Computed values

compound & symmetry & system & theory & remark & result \\
\hline
the product complex of the gas-phase protolysis Pt(OH)F5 + H2O → Pt(OH)2F4 + HF & - & triplet & ωB97X-D3(BJ) & - & distance between the Pt and F atoms whose bond is broken in the reaction 3.33 Å; Pt-F Mayer bond order (bond broken by the reaction) 0.03; distance between the H and O atoms whose bond is broken in the reaction 2.57 Å; H-O Mayer bond order (bond broken by the reaction) 0.00; Pt–O distance (bond formed in the reaction) 1.99 Å; Mayer bond order (MBO) of the Pt–O bond created during the reaction 0.68 \\
near-interface V_Ga at SiO$_{2}$/GaN(1$\bar{1}$00) & - & d = 6.3 Å from interface 1 into GaN, NN: 4 N & HSE06 hybrid DFT & one site in one model; the defect moves or rebonds away from this site; this method missed its lab check & Fermi-contact term A$_{iso}$ for N-14, atom of highest spin density, q = +2 67.1 MHz \\
ordered Hf$_{0.5}$Zr$_{0.5}$O$_{2}$ & Pc, monoclinic & yttrium–vacancy complex (Y$_{Zr}$–v$_{O}$), O site, CN = 1 Hf + 2 Zr, ⟨d⟩ = 2.11 Å, M = 1 μB (q = 0) and 0 μB (q = -1), metastable geometry for q = -1 & HISS & the pair isn't bound at some charges; the host also self-traps holes; such values missed their lab check & vertical photoluminescence energy for hole capture at charge -1 4.13 eV; vertical absorption energy for exciting a valence band electron to the defect at charge 0 6.05 eV \\
clean (110) surface of tungsten & - & band of the C-H stretch of CH bonded to two C and two W (mixed with the C-H stretch of CH bonded to two C and W; 2 modes per cell) at the reacting site after the step RuCp2 → Ru(C5H5)* + C5H5*, A$_{cell}$ = 1.1 nm² & r2SCAN+rVV10 & such values missed their lab check in r2SCAN+rVV10; the product may have lower forms & ν̃_harm of the band's lowest-wavenumber component 3148 cm⁻¹; highest harmonic frequency in the band 3179 cm⁻¹ \\
amorphous oxide of In and Zn in the atomic ratio 1:5 & - & O atom (of a hydroxyl; neighbours Zn at 1.97 Å (which has 4 O), Zn at 2.01 Å (4 O), Zn at 2.02 Å (4 O); H at 1.032 Å; 1.03 Å from the defect) at interstitial H (charge +1; as a hydroxyl; nearest metals Zn at 2.3 Å, Zn at 2.3 Å, Zn at 2.6 Å, Zn at 2.6 Å and Zn at 2.7 Å) & r2SCAN ΔSCF & a learned potential made the glass; without the cell's charged background, about 0.2 eV higher per unit of positive charge & O 1s XPS binding energy shift vs. the mean over O atoms in the defect-free film 1.01 eV \\
hexagonal tungsten monocarbide & P$\bar{6}$m2, hexagonal & WC-type, equibiaxial tensile strain in the (0001) plane, relaxed along the plane normal & GGA-PBEsol & - & in-plane Cauchy stress (σ$_{1}$ + σ$_{2}$)/2 under 0.8% biaxial strain 7.02 GPa; in-plane Cauchy stress (σ$_{1}$ + σ$_{2}$)/2 under 2% biaxial strain 16.7 GPa; in-plane Cauchy stress (σ$_{1}$ + σ$_{2}$)/2 under 4% biaxial strain 30.5 GPa; in-plane Cauchy stress (σ$_{1}$ + σ$_{2}$)/2 under 6% biaxial strain 42.0 GPa; in-plane Cauchy stress (σ$_{1}$ + σ$_{2}$)/2 under 8% biaxial strain 51.1 GPa; in-plane Cauchy stress (σ$_{1}$ + σ$_{2}$)/2 under 10% biaxial strain 58.4 GPa \\
polar o-Hf$_{0.5}$Zr$_{0.5}$O$_{2}$ with 3.12% of the cations replaced by Ba and 1.56% of the O sites left vacant as compensation & - & ε$_{xx}$ = ε$_{yy}$ = +1% referred to the polar phase's (001) plane, this phase's own lowest-energy orientation, one SQS realization, Zr$_{16}$Hf$_{15}$BaO$_{63}$ & GGA-PBEsol & not checked against measurements & shortest pseudocubic lattice parameter 5.017 Å; intermediate pseudocubic lattice constant 5.088 Å; max(a$_{pc}$, b$_{pc}$, c$_{pc}$) 5.315 Å \\
freestanding (001)-oriented antipolar Pbca Hf$_{0.5}$Zr$_{0.5}$O$_{2}$ thin film with a thickness of 6 cation layers & - & indexed on a 10.0 × 5.2 × 5.1 Å cell, Hf and Zr in alternate planes, bare, 2 La for Hf and 1 O vacancy per 53 Å² cell, dopants in the outermost cation layer & r2SCAN+rVV10 & not checked against measurements & effective coordination number averaged over La sites 4.85; average nearest-neighbor bond length of La 2.370 Å; mean QTAIM charge of La 2.12 e; d$_{min}$(La–La) 4.17 Å; closest La-to-O-vacancy distance 2.27 Å; mean Δ(bond vector) far from dopants 0.03 Å \\
homogeneous gas-phase protolytic reaction between PtF$_{6}$ and N$_{2}$H$_{4}$ producing Pt(NH$_{2}$NH)F$_{5}$ and HF & - & - & transition-state theory with Eckart tunneling on PW6B95-D3(BJ)//ωB97X-D3(BJ) & the same calculation in ωB97M-V missed its lab check on rates; in ωB97M-V at 300 °C it's limited by collisions, so only an upper bound; overstated, as the saddle lies below the reactants; strong spin-orbit coupling is left out & log₁₀ of the second-order rate constant (cm³ molecule⁻¹ s⁻¹) in the infinite-pressure limit at 100 °C -9.4; log₁₀ of the second-order rate constant (cm³ molecule⁻¹ s⁻¹) in the infinite-pressure limit at 200 °C -9.3; log₁₀ of the second-order rate constant (cm³ molecule⁻¹ s⁻¹) in the infinite-pressure limit at 300 °C -9.3; log₁₀ of the second-order rate constant (cm³ molecule⁻¹ s⁻¹) in the infinite-pressure limit at 400 °C -9.3 \\
amorphous In-Ga oxide (In:Ga = 1:5) & - & H atom (of a hydroxyl; nearest O at 0.995 and 1.57 Å; its O has Ga at 1.95 Å (which has 4 O), Ga at 2.24 Å (5 O), In at 2.24 Å (6 O)) at interstitial H (charge +1; as a hydroxyl; nearest metals Ga at 2.4 Å, Ga at 2.5 Å, Ga at 2.6 Å, In at 2.8 Å and Ga at 2.8 Å) & r2SCAN meta-GGA & such values missed their lab check, which had only other elements; a learned potential made the glass & nuclear quadrupole coupling constant C_Q of ²H 0.194 MHz; electric-field-gradient (EFG) asymmetry η 0.01 \\
surface-hydroxylated m-HfO$_{2}$(001) (7.6 OH_br/nm²) & - & O atom (in C5HF6O2; bonded to C, and to Hf of the surface) of reacted hexafluoroacetylacetone (enol) (split into C5HF6O2 (on Hf) and H (on O)), adsorbate coverage of 0.95 per nm² & HSE06 ΔSCF on r2SCAN+rVV10 geometries & not checked against measurements; other products may be lower & core-level O 1s binding-energy shift relative to O bonded to C in gaseous Hhfac -1.94 eV \\
near-interface O dangling bond bonded to three Hf for a-HfO$_{2}$ on 1L-MoS$_{2}$ & - & 1.4 Å into the amorphous HfO2 from interface 2, total charge 0, reaction: O-H + H′2 → O-H′ + HH′ & HSE06+D3(BJ) & one path at one site in one model; not checked against measurements & initial-state energy relative to the isolated neutral passivated site and gas-phase H$_{2}$ 0.22 eV; energy of the reaction end point, taking the isolated charge-neutral passivated site plus H$_{2}$(g) as zero 0.22 eV \\
the third intermediate in the aqueous cleavage of the Si-O bond of Si(OH)2F-OSi(OH)3 (a cluster model of SiO2) by HF & - & 1 further explicit water, etchant at 1 mol/L, associative path; at this point: adduct & ωB97M-V/SMD//B3LYP-D4 & - & WBI of the Si–O bond to the leaving group 0.34; intrinsic atomic orbital partial charge on the central silicon atom 1.99 e; q$_{IAO}$(leaving O) -0.86 e \\
ZrB2 & P6/mmm & O migration by the interstitial mechanism & RPBE on rescaled r2SCAN geometries & not checked against measurements & migration energy for three-dimensional diffusion excluding zero-point energy 1.12 eV; 3D diffusion barrier with r2SCAN zero-point correction 1.08 eV \\
the reaction CH3CH(CH3)OH* → CH3CH(CH3)O* + H* on Mo(110) precovered with 4.5 N(CH3)2 per nm² & - & 1.12 nm² cell & harmonic transition-state theory on r2SCAN+rVV10//rev-vdW-DF2 & the same calculation in rev-vdW-DF2 missed its lab check on clean surfaces' barriers; the layer rearranges into a higher form than its reference, and a lower one may exist; any barrier to entering the layer is left out; may be too fast, as any rise to the separated fragments isn't counted & common logarithm of the reaction probability per surface collision from the gas phase at 300 °C, layer blocking not included -3.5 \\
transition state of the gas-phase ligand exchange Rh(C2H4)2(acac) + SiH2Cl2 → Rh(C2H4)2Cl + SiH2ClOC(CH3)(CHC(CH3)(O)) & - & singlet path; acac: acetylacetonate & ωB97X-D3(BJ) & - & r_Si–O (forming bond) 1.80 Å; Mayer's bond order for the nascent silicon-oxygen bond 0.68 \\
atomic C adsorbed on Al-terminated D023-ZrAl3(110) & - & - & RPBE//rev-vdW-DF2 & the same calculation in rev-vdW-DF2 missed its lab check & formation energy ΔE$_{f}$ with respect to gaseous CH$_{4}$ and H$_{2}$ 2.37 eV \\
hexagonal elemental silicon & P6$_{3}$/mmc, hexagonal & hexagonal-diamond structure, in tension along [2-1-10], other stresses relaxed & r2SCAN meta-GGA & - & strain perpendicular to both the pulling direction and [0001] at 15% axial extension -4.5 %; strain perpendicular to both the pulling direction and [0001] at 17.5% axial extension -5.3 %; strain perpendicular to both the pulling direction and [0001] at 20% axial extension -6.2 %; strain perpendicular to both the pulling direction and [0001] at 22.5% axial extension -7.7 %; strain perpendicular to both the pulling direction and [0001] at 25% axial extension -9.5 %; strain perpendicular to both the pulling direction and [0001] at 25.6% axial extension -10.1 % \\
*MoCl$_{2}$ → *MoCl + *Cl on Mo$_{5}$Si$_{3}$(110) (Si-terminated) & - & - & rev-vdW-DF2 & this method puts whole depositions too far uphill & Δ$_{r}$E for separately adsorbed species 0.26 eV \\
reaction Pt(CH3)3(Cp)* → Pt(CH3)3* + (Cp)* on Si-terminated PtSi(011) (axes b < a < c) precovered with 17.7 Pt per nm² & - & lateral cell area: 1.58 nm² & optB88-vdW//rev-vdW-DF2 & the same calculation in rev-vdW-DF2 missed its lab check on clean surfaces' barriers; the barrier may be far too high, as the path may not begin at the reactant's lowest pose; the surface itself rearranges & E$_{TS}$ − E(gas-phase reactant) -1.59 eV \\
gas-phase dissociative ionization e⁻ + Fe(CO)4(NMe3) → Fe(CO)4⁺ + NMe3 + 2 e⁻ & - & - & PBE0-D3(BJ)//ωB97X-D3(BJ) & not checked against measurements; the double hybrid and the other functionals disagree; a ground state's spin is unsure & reaction threshold energy from thermochemistry at 0 K 8.30 eV \\
amorphous oxide of Ga and Zn in the atomic ratio 2:1 & - & Ga atom (bonded to 4 O; 3.87 Å from the defect) at interstitial H (charge +1; as a hydroxyl; nearest metals Ga at 2.4 Å, Zn at 2.5 Å, Zn at 2.6 Å, Ga at 2.8 Å and Ga at 3.1 Å) & r2SCAN meta-GGA & not checked against measurements; a learned potential made the glass; without the cell's charged background, about 0.2 eV higher per unit of positive charge; with the core hole its sign may differ & initial-state Ga 1s core-level binding energy shift relative to the Ga average in the defect-free film 0.21 eV; ΔE$_{B}$(Ga 1s, initial state) with respect to the same site in the defect-free cell 0.03 eV \\
the reaction SiCl2OC(CH3)(CHC(CH3)(O))* → SiClOC(CH3)(CHC(CH3)(O))* + Cl* on Co/Si-terminated CoSi2(110) & - & - & r2SCAN+rVV10//rev-vdW-DF2 & not checked against measurements & Δ$_{r}$E for separately adsorbed species -0.02 eV \\
near-interface H-decorated C_Si defect in the polar-face SiO$_{2}$/4H-SiC stack & - & depth 1.4 Å in the 4H-SiC, SiO$_{2}$ on C-face (000$\bar{1}$), interface 2 & HSE06 hybrid DFT & one site in one model; its depth differs with its charge & total spin magnetization in charge state +2 1 μB; maximum on-site spin moment from Hirshfeld partitioning, on C, charge state +2 0.43 μB \\
Co & P63/mmc & in biaxial tension in (0001), equal strains in the plane, free along its normal & GGA-PBEsol & - & E$_{strain}$ at 0.8% biaxial strain 2.2 meV per atom; E$_{strain}$ at 2% biaxial strain 13.0 meV per atom; E$_{strain}$ at 4% biaxial strain 48.1 meV per atom; E$_{strain}$ at 6% biaxial strain 100.2 meV per atom; E$_{strain}$ at 8% biaxial strain 164.5 meV per atom; E$_{strain}$ at 10% biaxial strain 236.0 meV per atom \\
aluminium nitride & - & sulfur–zirconium complex (S$_{N}$–Zr$_{Al}$), charge +1, spin 1/2, about Cs symmetry, nucleus: Zr with 4 N at 2.04 to 2.42 Å and 1 S at 2.44 Å, part of the defect and with the most spin & r2SCAN on HSE06 geometries & not checked against measurements & quadrupole interaction constant eQV_zz/h for zirconium-91 -22.7 MHz \\
amorphous In-Ga-Zn-O (In:Ga:Zn = 1:3:6) & - & O atom (of a hydroxyl; neighbours Zn at 1.96 Å (which has 4 O), Zn at 2.01 Å (4 O); H at 0.969 Å; 0.97 Å from the defect) at interstitial H (charge -1; as a hydroxyl; nearest metals Ga at 2.3 Å, Zn at 2.3 Å, Zn at 2.6 Å, Zn at 2.7 Å and Zn at 2.8 Å) & r2SCAN ΔSCF & a learned potential made the glass; metals trap two of the electrons, and in HSE06 such forms are almost never as stable as charge +1; without the cell's charged background, about 0.2 eV higher per unit of positive charge & O 1s XPS binding energy shift vs. the mean over O atoms in the defect-free film 0.17 eV \\
gaseous Al(NCO)3 & - & name: tris(isocyanato)aluminium & binary-encounter-Bethe (BEB) theory on G0W0 levels//ωB97X-D3(BJ) & not checked against measurements & total ionization cross section at an incident electron energy of 100 eV 15.6 Å²; total ionization cross section at an incident electron energy of 200 eV 13.2 Å²; total ionization cross section at an incident electron energy of 500 eV 8.14 Å²; total ionization cross section at an incident electron energy of 1000 eV 5.04 Å² \\
gas-phase dissociative electron attachment e⁻ + SbH2(NEt2) → SbH2⁻ + NEt2 & - & - & PBE0-D3(BJ)//ωB97X-D3(BJ) & not checked against measurements & reaction threshold energy from thermochemistry at 0 K 0.58 eV \\
clean (111) surface of copper & - & surface Cu atom (bonded to 9 Cu, and to I of the adsorbate; level with the adsorbate-free surface's top heavy atom; one of 6 alike) beside reacted BI3 (split into BI (on Cu) and 2 × I (on Cu)), adsorbate coverage of 1.14 per nm² & r2SCAN on r2SCAN+rVV10 geometries & other products may be lower & ground-state Bader charge of Cu 0.06 e; final-state partial charge on Cu from Bader analysis, including the charge of the core hole 0.57 e; max–min spread in initial-state Cu 2p3/2 chemical shifts among like atoms 0.13 eV \\
Ru atom inserted into amorphous Ge$_{2}$As$_{3}$Se$_{5}$ & - & in charge state +1, E$_{F}$ = (E$_{VBM}$ + E$_{CBM}$)/2, averaged over the most favourable site per cell & HSE06 on r2SCAN geometries & not checked against measurements; a learned potential made the glass; the guest binds to a flaw of the glass in some cells; the glass settled further in some cells & solution energy relative to a free ruthenium atom -5.31 eV \\
N on Si's site near the interface of pseudomorphic Si0.75Ge0.25 on Si(001) & - & 3.7 Å into the Si from interface 1, Si coordination 4 & HSE06 hybrid DFT & one site in one model & total spin magnetization in charge state +1 0.00 μB; shortest bond length of the N atom, to Si, charge state +1 2.012 Å; atomic charge of N in the intrinsic atomic orbital basis, charge state +1 -0.79 e \\